glassy InGaZnO4, O atom (bonded to 2 Ga and 2 Zn; 2.68 Å from the defect) at an O vacancy holding one H (charge +1; as H on metal; the missing O was bonded to 2 Ga and 1 Zn; nearest metals Zn at 2.2 Å, Ga at 2.2 Å, Ga at 2.4 Å, Zn at 2.8 Å and Ga at 3.2 Å) by r2SCAN (remark: not checked against measurements; a learned potential made the glass; without the cell's charged background, about 0.2 eV higher per unit of positive charge; with the core hole its sign may differ) → initial-state ΔBE(O 1s) vs. the O mean in the defect-free film 1.00 eV, O 1s binding energy shift without final-state effects, relative to the same atom in the absence of the defect 0.40 eV